## Ti3BBi (space group Cmcm)
r²SCAN results
reflectance (450 nm): 45 %
reflectance (550 nm): 50 %
reflectance (633 nm): 49 %
reflectance (650 nm): 49 %

## MnPtZn2 (space group No. 225)
r²SCAN results
reflectance (450 nm): 37 %
reflectance (550 nm): 48 %
reflectance (633 nm): 54 %
reflectance (650 nm): 55 %

## ordered Mg1.5Zn4.5Cu (space group No. 71)
r²SCAN results
reflectance (450 nm): 76 %
reflectance (550 nm): 71 %
reflectance (633 nm): 77 %
reflectance (650 nm): 79 %

## Ca2Zn5Si3 (space group No. 99)
r²SCAN results
reflectance (450 nm): 54 %
reflectance (550 nm): 46 %
reflectance (633 nm): 46 %
reflectance (650 nm): 46 %